Relaxed structures from a DFT study of CH3O adsorbed on Ir(211) precovered with 1.8 CH2CHCH2 per nm²

They can include metastable forms and reference structures, such as a clean host or a free molecule. Learned potentials proposed many of the starting structures, and made any amorphous part.

A slab (C7H13Ir72O), relaxed in rev-vdW-DF2 with the first 36 atoms held:
93
Lattice="10.5678 0 0 -2.1136 10.3543 0 0 0 25" pbc="T T F"
Ir 9.511 0.863 6
Ir 7.397 2.589 6
Ir 5.284 4.314 6
Ir 3.17 6.04 6
Ir 1.057 7.766 6
Ir -1.057 9.492 6
Ir 3.523 0 6.788
Ir 1.409 1.726 6.788
Ir -0.705 3.451 6.788
Ir 7.75 5.177 6.788
Ir 5.636 6.903 6.788
Ir 3.523 8.629 6.788
Ir 5.988 0.863 7.575
Ir 3.875 2.589 7.575
Ir 1.761 4.314 7.575
Ir -0.352 6.04 7.575
Ir 8.102 7.766 7.575
Ir 5.988 9.492 7.575
Ir 0 0 8.363
Ir 8.454 1.726 8.363
Ir 6.341 3.451 8.363
Ir 4.227 5.177 8.363
Ir 2.114 6.903 8.363
Ir 0 8.629 8.363
Ir 2.466 0.863 9.151
Ir 0.352 2.589 9.151
Ir 8.806 4.314 9.151
Ir 6.693 6.04 9.151
Ir 4.579 7.766 9.151
Ir 2.466 9.492 9.151
Ir 7.045 0 9.938
Ir 4.932 1.726 9.938
Ir 2.818 3.451 9.938
Ir 0.705 5.177 9.938
Ir -1.409 6.903 9.938
Ir 7.045 8.629 9.938
Ir 9.494 0.843 10.719
Ir 7.382 2.564 10.714
Ir 5.267 4.291 10.709
Ir 3.152 6.018 10.715
Ir 1.042 7.744 10.713
Ir -1.069 9.476 10.711
Ir 1.395 1.706 11.461
Ir 9.852 3.435 11.458
Ir 7.735 5.154 11.455
Ir 5.619 6.884 11.458
Ir 3.512 8.607 11.46
Ir 1.398 10.338 11.458
Ir 6.011 0.864 12.273
Ir 3.881 2.618 12.301
Ir 1.762 4.333 12.282
Ir -0.342 6.054 12.314
Ir 8.107 7.778 12.252
Ir 5.994 9.501 12.321
Ir 0.009 0.011 13.129
Ir 8.464 1.745 13.129
Ir 6.351 3.452 13.123
Ir 4.231 5.181 13.12
Ir 2.128 6.917 13.127
Ir 0.016 8.644 13.126
Ir 2.47 0.852 13.782
Ir 0.336 2.571 13.77
Ir 8.794 4.305 13.773
Ir 6.664 5.996 13.762
Ir 4.578 7.735 13.772
Ir 2.46 9.473 13.772
Ir 4.894 1.634 14.54
Ir 9.106 6.853 14.525
Ir 7.012 8.55 14.521
Ir 2.769 3.378 14.552
Ir 0.631 5.151 14.574
Ir 4.917 10.305 14.586
O 8.235 7.926 16.124
H -0.982 9.543 16.191
C 6.938 1.175 16.449
H 7.875 1.742 16.433
H 3.836 4.97 16.435
H 1.939 6.662 16.395
C 5.689 1.954 16.459
C 3.12 4.138 16.479
C 1.211 5.846 16.486
H 5.839 3.032 16.602
C 1.721 4.508 16.616
C 4.878 10.132 16.734
C -1.559 8.885 16.862
H 1.056 3.756 17.048
H 4.922 1.554 17.144
H 3.448 3.318 17.126
H 0.324 6.094 17.077
H 3.968 9.621 17.068
H 5.806 9.707 17.121
H -0.871 8.336 17.525
H 8.32 9.492 17.471

A slab (C7H13Ir72O), relaxed in rev-vdW-DF2 with the first 36 atoms held:
93
Lattice="10.5678 0 0 -2.1136 10.3543 0 0 0 25" pbc="T T F"
Ir 9.511 0.863 6
Ir 7.397 2.589 6
Ir 5.284 4.314 6
Ir 3.17 6.04 6
Ir 1.057 7.766 6
Ir -1.057 9.492 6
Ir 3.523 0 6.788
Ir 1.409 1.726 6.788
Ir -0.705 3.451 6.788
Ir 7.75 5.177 6.788
Ir 5.636 6.903 6.788
Ir 3.523 8.629 6.788
Ir 5.988 0.863 7.575
Ir 3.875 2.589 7.575
Ir 1.761 4.314 7.575
Ir -0.352 6.04 7.575
Ir 8.102 7.766 7.575
Ir 5.988 9.492 7.575
Ir 0 0 8.363
Ir 8.454 1.726 8.363
Ir 6.341 3.451 8.363
Ir 4.227 5.177 8.363
Ir 2.114 6.903 8.363
Ir 0 8.629 8.363
Ir 2.466 0.863 9.151
Ir 0.352 2.589 9.151
Ir 8.806 4.314 9.151
Ir 6.693 6.04 9.151
Ir 4.579 7.766 9.151
Ir 2.466 9.492 9.151
Ir 7.045 0 9.938
Ir 4.932 1.726 9.938
Ir 2.818 3.451 9.938
Ir 0.705 5.177 9.938
Ir -1.409 6.903 9.938
Ir 7.045 8.629 9.938
Ir 9.494 0.843 10.718
Ir 7.382 2.564 10.714
Ir 5.267 4.291 10.709
Ir 3.152 6.018 10.716
Ir 1.042 7.744 10.714
Ir -1.069 9.476 10.711
Ir 1.395 1.706 11.461
Ir 9.851 3.435 11.457
Ir 7.734 5.154 11.455
Ir 5.619 6.884 11.458
Ir 3.512 8.607 11.46
Ir 1.398 10.338 11.458
Ir 6.01 0.864 12.273
Ir 3.881 2.618 12.301
Ir 1.761 4.333 12.282
Ir -0.342 6.054 12.314
Ir 8.107 7.778 12.253
Ir 5.994 9.501 12.321
Ir 0.009 0.011 13.129
Ir 8.464 1.745 13.129
Ir 6.351 3.452 13.123
Ir 4.231 5.181 13.121
Ir 2.128 6.917 13.128
Ir 0.016 8.644 13.126
Ir 2.469 0.851 13.781
Ir 0.335 2.571 13.769
Ir 8.794 4.304 13.773
Ir 6.664 5.996 13.762
Ir 4.578 7.735 13.773
Ir 2.461 9.473 13.773
Ir 4.893 1.634 14.539
Ir 9.106 6.853 14.525
Ir 7.012 8.55 14.521
Ir 2.768 3.377 14.551
Ir 0.631 5.15 14.575
Ir 4.919 10.306 14.587
O 8.236 7.923 16.125
H -0.993 9.55 16.191
C 6.935 1.194 16.444
H 7.863 1.776 16.412
H 3.824 4.959 16.449
H 1.93 6.653 16.409
C 5.676 1.953 16.463
C 3.107 4.128 16.484
C 1.2 5.838 16.493
H 5.809 3.032 16.613
C 1.709 4.498 16.617
C 4.902 10.153 16.735
C -1.556 8.881 16.862
H 1.04 3.745 17.043
H 4.916 1.535 17.145
H 3.431 3.304 17.128
H 0.311 6.084 17.081
H 4.006 9.629 17.083
H 5.842 9.748 17.117
H -0.855 8.332 17.512
H 8.326 9.476 17.486

A slab (C7H13Ir72O), relaxed in rev-vdW-DF2 with the first 36 atoms held:
93
Lattice="10.5678 0 0 -2.1136 10.3543 0 0 0 25" pbc="T T F"
Ir 9.511 0.863 6
Ir 7.397 2.589 6
Ir 5.284 4.314 6
Ir 3.17 6.04 6
Ir 1.057 7.766 6
Ir -1.057 9.492 6
Ir 3.523 0 6.788
Ir 1.409 1.726 6.788
Ir -0.705 3.451 6.788
Ir 7.75 5.177 6.788
Ir 5.636 6.903 6.788
Ir 3.523 8.629 6.788
Ir 5.988 0.863 7.575
Ir 3.875 2.589 7.575
Ir 1.761 4.314 7.575
Ir -0.352 6.04 7.575
Ir 8.102 7.766 7.575
Ir 5.988 9.492 7.575
Ir 0 0 8.363
Ir 8.454 1.726 8.363
Ir 6.341 3.451 8.363
Ir 4.227 5.177 8.363
Ir 2.114 6.903 8.363
Ir 0 8.629 8.363
Ir 2.466 0.863 9.151
Ir 0.352 2.589 9.151
Ir 8.806 4.314 9.151
Ir 6.693 6.04 9.151
Ir 4.579 7.766 9.151
Ir 2.466 9.492 9.151
Ir 7.045 0 9.938
Ir 4.932 1.726 9.938
Ir 2.818 3.451 9.938
Ir 0.705 5.177 9.938
Ir -1.409 6.903 9.938
Ir 7.045 8.629 9.938
Ir 9.493 0.844 10.719
Ir 7.382 2.564 10.715
Ir 5.267 4.294 10.707
Ir 3.149 6.02 10.715
Ir 1.041 7.744 10.719
Ir -1.069 9.476 10.715
Ir 1.395 1.708 11.46
Ir 9.848 3.438 11.46
Ir 7.736 5.154 11.457
Ir 5.616 6.885 11.457
Ir 3.513 8.611 11.46
Ir 1.394 10.338 11.46
Ir 6.007 0.864 12.274
Ir 3.894 2.612 12.282
Ir 1.759 4.333 12.274
Ir -0.343 6.048 12.322
Ir 8.111 7.777 12.26
Ir 5.995 9.502 12.322
Ir 0.009 0.019 13.13
Ir 8.465 1.746 13.133
Ir 6.342 3.452 13.12
Ir 4.227 5.178 13.12
Ir 2.131 6.917 13.133
Ir 0.017 8.642 13.13
Ir 2.47 0.868 13.783
Ir 0.333 2.581 13.776
Ir 8.778 4.304 13.772
Ir 6.658 5.997 13.762
Ir 4.575 7.736 13.772
Ir 2.462 9.471 13.775
Ir 4.882 1.637 14.54
Ir 2.741 3.384 14.54
Ir 9.092 6.852 14.524
Ir 7.008 8.553 14.524
Ir 0.66 5.156 14.59
Ir 4.919 10.307 14.59
O 8.222 7.914 16.132
H -1.015 9.547 16.208
C 6.892 1.231 16.443
H 7.809 1.83 16.391
C 1.945 5.269 16.443
H 2.354 6.284 16.388
C 5.624 1.973 16.472
C 2.919 4.169 16.476
H 5.745 3.054 16.623
H 3.955 4.498 16.633
C 0.558 5.113 16.739
C 4.894 10.194 16.74
C -1.57 8.868 16.875
H 4.865 1.548 17.149
H 0.197 4.143 17.097
H 0.005 5.973 17.124
H 4.012 9.652 17.095
H 5.844 9.817 17.125
H 2.647 3.341 17.15
H -0.862 8.316 17.514
H 8.312 9.451 17.51

A slab (C7H13Ir72O), relaxed in rev-vdW-DF2 with the first 36 atoms held:
93
Lattice="10.5678 0 0 -2.1136 10.3543 0 0 0 25" pbc="T T F"
Ir 9.511 0.863 6
Ir 7.397 2.589 6
Ir 5.284 4.314 6
Ir 3.17 6.04 6
Ir 1.057 7.766 6
Ir -1.057 9.492 6
Ir 3.523 0 6.788
Ir 1.409 1.726 6.788
Ir -0.705 3.451 6.788
Ir 7.75 5.177 6.788
Ir 5.636 6.903 6.788
Ir 3.523 8.629 6.788
Ir 5.988 0.863 7.575
Ir 3.875 2.589 7.575
Ir 1.761 4.314 7.575
Ir -0.352 6.04 7.575
Ir 8.102 7.766 7.575
Ir 5.988 9.492 7.575
Ir 0 0 8.363
Ir 8.454 1.726 8.363
Ir 6.341 3.451 8.363
Ir 4.227 5.177 8.363
Ir 2.114 6.903 8.363
Ir 0 8.629 8.363
Ir 2.466 0.863 9.151
Ir 0.352 2.589 9.151
Ir 8.806 4.314 9.151
Ir 6.693 6.04 9.151
Ir 4.579 7.766 9.151
Ir 2.466 9.492 9.151
Ir 7.045 0 9.938
Ir 4.932 1.726 9.938
Ir 2.818 3.451 9.938
Ir 0.705 5.177 9.938
Ir -1.409 6.903 9.938
Ir 7.045 8.629 9.938
Ir 9.493 0.843 10.718
Ir 7.382 2.564 10.715
Ir 5.267 4.294 10.707
Ir 3.149 6.02 10.715
Ir 1.042 7.744 10.719
Ir -1.069 9.476 10.715
Ir 1.395 1.708 11.46
Ir 9.848 3.438 11.46
Ir 7.736 5.154 11.457
Ir 5.616 6.885 11.457
Ir 3.513 8.611 11.459
Ir 1.394 10.337 11.46
Ir 6.006 0.865 12.275
Ir 3.894 2.612 12.282
Ir 1.759 4.333 12.274
Ir -0.344 6.048 12.322
Ir 8.111 7.777 12.259
Ir 5.994 9.502 12.321
Ir 0.009 0.019 13.13
Ir 8.464 1.746 13.132
Ir 6.341 3.451 13.12
Ir 4.227 5.178 13.12
Ir 2.131 6.917 13.133
Ir 0.017 8.642 13.13
Ir 2.469 0.868 13.782
Ir 0.332 2.58 13.774
Ir 8.777 4.303 13.772
Ir 6.657 5.997 13.762
Ir 4.574 7.736 13.772
Ir 2.462 9.471 13.776
Ir 4.879 1.637 14.541
Ir 2.739 3.386 14.54
Ir 9.091 6.851 14.523
Ir 7.008 8.554 14.524
Ir 0.658 5.153 14.589
Ir 4.921 10.306 14.59
O 8.225 7.914 16.131
H -1.015 9.55 16.205
C 6.876 1.242 16.442
H 7.778 1.861 16.376
C 1.918 5.272 16.448
H 2.308 6.295 16.411
C 5.594 1.957 16.486
C 2.912 4.188 16.471
H 3.942 4.536 16.619
H 5.694 3.037 16.657
C 0.533 5.084 16.737
C 4.914 10.208 16.738
C -1.56 8.863 16.873
H 2.66 3.356 17.149
H 0.19 4.103 17.081
H -0.041 5.928 17.127
H 4.049 9.647 17.106
H 5.877 9.858 17.116
H 4.842 1.504 17.151
H -0.842 8.307 17.497
H 8.329 9.439 17.523

A slab (C7H13Ir72O), relaxed in rev-vdW-DF2 with the first 36 atoms held:
93
Lattice="10.5678 0 0 -2.1136 10.3543 0 0 0 25" pbc="T T F"
Ir 9.511 0.863 6
Ir 7.397 2.589 6
Ir 5.284 4.314 6
Ir 3.17 6.04 6
Ir 1.057 7.766 6
Ir -1.057 9.492 6
Ir 3.523 0 6.788
Ir 1.409 1.726 6.788
Ir -0.705 3.451 6.788
Ir 7.75 5.177 6.788
Ir 5.636 6.903 6.788
Ir 3.523 8.629 6.788
Ir 5.988 0.863 7.575
Ir 3.875 2.589 7.575
Ir 1.761 4.314 7.575
Ir -0.352 6.04 7.575
Ir 8.102 7.766 7.575
Ir 5.988 9.492 7.575
Ir 0 0 8.363
Ir 8.454 1.726 8.363
Ir 6.341 3.451 8.363
Ir 4.227 5.177 8.363
Ir 2.114 6.903 8.363
Ir 0 8.629 8.363
Ir 2.466 0.863 9.151
Ir 0.352 2.589 9.151
Ir 8.806 4.314 9.151
Ir 6.693 6.04 9.151
Ir 4.579 7.766 9.151
Ir 2.466 9.492 9.151
Ir 7.045 0 9.938
Ir 4.932 1.726 9.938
Ir 2.818 3.451 9.938
Ir 0.705 5.177 9.938
Ir -1.409 6.903 9.938
Ir 7.045 8.629 9.938
Ir 9.492 0.843 10.71
Ir 7.378 2.57 10.716
Ir 5.266 4.296 10.72
Ir 3.157 6.017 10.713
Ir 1.037 7.742 10.715
Ir -1.074 9.471 10.714
Ir 1.396 1.706 11.458
Ir 9.846 3.431 11.455
Ir 7.735 5.163 11.458
Ir 5.622 6.887 11.457
Ir 3.503 8.606 11.461
Ir 1.392 10.337 11.457
Ir 5.994 0.881 12.273
Ir 3.886 2.587 12.305
Ir 1.766 4.328 12.277
Ir -0.344 6.056 12.312
Ir 8.116 7.773 12.275
Ir 6.015 9.504 12.297
Ir 0.002 0.014 13.122
Ir 8.46 1.739 13.121
Ir 6.358 3.464 13.125
Ir 4.235 5.195 13.135
Ir 2.119 6.911 13.121
Ir 0.009 8.64 13.121
Ir 2.439 0.832 13.768
Ir 0.339 2.576 13.766
Ir 8.805 4.311 13.777
Ir 6.672 6.019 13.767
Ir 4.57 7.761 13.78
Ir 2.446 9.486 13.771
Ir 2.784 3.389 14.5
Ir 6.976 8.568 14.55
Ir 4.852 10.289 14.534
Ir 4.888 1.698 14.586
Ir 0.672 5.1 14.571
Ir 9.127 6.848 14.56
H 2.905 4.197 16.31
H -0.253 8.499 16.337
C 7.143 0.776 16.448
C 6.128 1.841 16.441
H 6.491 2.874 16.427
O 1.064 5.226 16.498
C -0.868 7.598 16.453
C 7.609 9.063 16.49
H 8.257 9.95 16.459
H 8.169 1.142 16.582
C 8.286 7.786 16.618
C 4.752 1.602 16.735
C 1.983 4.326 17.014
H -0.387 6.787 17.005
H 4.444 0.604 17.063
H 4.16 2.42 17.148
H 7.711 6.964 17.053
H 6.73 9.189 17.13
H 4.796 10.301 17.136
H 1.551 3.328 17.206
H 2.44 4.729 17.938
